Computed values

Ca₂Cd₅Si in P4/mmm, No. 123 by PBEsol => E_f -0.19 eV per atom
MgScZr₂ in P3m1, No. 156 by r2SCAN => E_f 0.06 eV per atom
Cl₆GeRb₂ in Fm3̄m, No. 225 by r2SCAN+rVV10 => net magnetic moment μ 0.00 μ_B/atom
Cu₃O₆Sr₂Y in P4/mmm, No. 123 by r2SCAN+rVV10 => mass density 6.03 g/cm3, cohesive energy 5.32 eV per atom, total density of states (TDOS) at EF 0.129 per eV per atom
cesium hydride in Cmcm, No. 63 by r2SCAN => calculated minimum direct energy gap 2.98 eV; vs observed: CsH (Fm-3m): band gap = 4.4 eV (at zero pressure)
B₁₀N₂Zr₇ in P3̄m1, No. 164 by r2SCAN => E_f -1.17 eV per atom
Ca₃Ge₃Rh₂ in Cmcm, No. 63 by PBEsol => net magnetic moment μ 0.00 μ_B/atom
BiInLi₂S₄ in P2/m, No. 10 by r2SCAN => total (electronic + ionic) dielectric constant 52.2
CCr₃Zn₂ in P4₁32, No. 213 by r2SCAN, from the Fermi surface => average unscreened plasma frequency 1.74 eV
rock-salt europium sulfide by r2SCAN => mass density 6.03 g/cm3, formation energy with respect to competing phases -540 meV atom⁻¹, cohesive energy 5.02 eV per atom, total density of states (TDOS) at EF 0.33 per eV per atom; vs observed: density = 5.7 g/cm³ (cubic), cohesive energy = 204.8 kcal/mol, or 4.44 eV per atom (298 K)
CdTeTh₂ in Fm3̄m, No. 225 by PBEsol => E_f -0.45 eV per atom
CuHgITe in R3m, No. 160 by the Wannier-Mott model (on r2SCAN's masses and permittivity) => effective Bohr radius of the Mott-Wannier exciton 105.7 angstrom, excitonic binding energy EB from the Mott–Wannier model 0.007 eV